[r²SCAN] Fe6TlSn (space group No. 123): magnetic moment = 1.91 μB/atom
[GLLB-SC] silver gallium sulfide (space group No. 156), uniaxially strained by -3% along [11-20] (remark: doubtful: the cells may differ in a second way, such as a distortion that only some of them made, so their differences needn't come from the stated change): electron effective mass = 0.16 m_e
[r²SCAN] WNi3 (space group No. 194), under biaxial strain of +3.6% in the (11-20) plane: lattice constant a = 5.145 Å, lattice constant c = 4.393 Å, density = 12.25 g/cm³, mean distance to the nearest neighbour = 2.455 Å, shortest distance from Ni to its first shell of neighbours = 2.454 Å, longest distance from Ni to its first shell of neighbours = 2.658 Å
[PET-OMat-S (machine-learned potential)] CaCrRh2 (space group No. 123): lowest optical phonon at the zone centre (negative if imaginary) = 114.2 cm⁻¹
[rVV10] C5H5ClIN (space group P21/m), -2.25% uniaxial strain along [001]: calculated smallest direct gap = 2.021 eV
[HSE06] NaAs3O4Br2 (space group No. 38): formation energy = -1.00 eV/atom
[r²SCAN] ordered HgGeP0.5As1.5 (space group No. 1), C2-ordered, unlike-pair fraction 50%: lattice constant a = 5.906 Å, lattice constant b = 5.935 Å, lattice constant c = 6.984 Å, density = 6.758 g/cm³, mean distance to the nearest neighbour = 2.438 Å
[r²SCAN] ZnAl2SiN4 (space group No. 121): volume = 10.4 Å³/atom